Computed values

CN$_{3}$SO$_{2}$F$_{3}$ (P2$_{1}$/c) | HSE06 hybrid DFT | calculated smallest direct band-gap energy E$_{g}$,dir 6.30 eV | calculated band gap with SOC 6.22 eV
Gd$_{3}$Y$_{13}$O$_{24}$ (C2) | HSE06 hybrid DFT | calculated smallest direct band-gap energy E$_{g}$,dir 5.54 eV
Ag3Mn(IO3)6 (P-1) | HSE06 hybrid DFT | calculated smallest direct band-gap energy E$_{g}$,dir 2.50 eV | calculated band gap with SOC 2.41 eV
Rb2TiI6 (Fm-3m) | HSE06 hybrid DFT | calculated smallest direct band-gap energy E$_{g}$,dir 1.74 eV | calculated band gap with SOC 1.55 eV | calculated minimum vertical band gap in the presence of SOC 1.57 eV
TmYb2(BO3)2 (C2/m) | HSE06 hybrid DFT (remark: 4f levels left out) | calculated smallest direct band-gap energy E$_{g}$,dir 1.20 eV
Ag3SCl (P21) | HSE06 hybrid DFT | calculated smallest direct band-gap energy E$_{g}$,dir 1.64 eV | calculated band gap with SOC 1.34 eV
SrFeOSe (Pnma) | r2SCAN meta-GGA | calculated smallest direct band-gap energy E$_{g}$,dir 1.48 eV
LiVSi$_{2}$O$_{6}$ clinopyroxene (C2/c) | HSE06 hybrid DFT | calculated smallest direct band-gap energy E$_{g}$,dir 3.44 eV